DFT results

With MACE-MPA-0 (machine-learned potential), we obtain for MnNiCu₂ (I4/mmm, #139) a volume per atom of 12.2 Å3/atom.
With GGA-PBEsol, we obtain for Ir₂BiAsS₂ (P2₁, #4) a volume per atom of 17.7 Å3/atom.
Calculations on La₄Cu₄AsP₃ (Imm2, #44) with r2SCAN meta-GGA yield a volume per atom of 20.4 Å3/atom.
With r2SCAN meta-GGA, we obtain for Bi₇SbP₆Se₂ (Cm, #8) a volume per atom of 26.7 Å3/atom.